AlP(110) [F-43m]/Ga2AsP(100) [P-4m2] [zincblende (110)] heterojunction
functional: r2SCAN+rVV10
remark: not checked against measurements
valence offset (film less substrate): -0.96 eV
conduction offset (film less substrate): -0.47 eV

BiAlO3(11-20) [R3c]/YTaO4(001) [P2/c] heterojunction
functional: r2SCAN+rVV10 with HSE06 band edges
valence offset (film less substrate): 0.45 eV